Computed values

## IrO₂ in P4₂/mnm, dissolved Pt, element-rich limits at μi = μi(pure element) or where a vacancy formation energy reaches zero, other compounds neglected
r2SCAN results
remark: this method missed its lab check; this route is in doubt
equilibrium activation energy of diffusion by Ir vacancies, from its most stable site (Ir-rich): 8.70 eV
equilibrium activation energy of diffusion by Ir vacancies, from its most stable site (O-rich): 5.84 eV

## IrSi in Pnma, dissolved Au, element-rich limits at μi = μi(pure element) or where a vacancy formation energy reaches zero, other compounds neglected
r2SCAN results
remark: this method missed its lab check; this route is in doubt
equilibrium activation energy of diffusion by Ir vacancies, from its most stable site (Ir-rich): 4.97 eV
equilibrium activation energy of diffusion by Ir vacancies, from its most stable site (Si-rich): 3.51 eV